Calculated properties

crystal, system, theory, e²qQ/h for ⁶⁹Ga [MHz], Voronoi spin population of the atom [electrons]
wurtzite GaN, "substitutional Cu on the Ga site (Cu_Ga), charge +1, spin 3/2, about C3v symmetry, nucleus: Ga with 4 N at 1.93 to 1.98 Å, 3.2 Å from the atom with the most spin, mean of 3 alike", DD-PBE0 on HSE06 geometries, 12.6, 0.002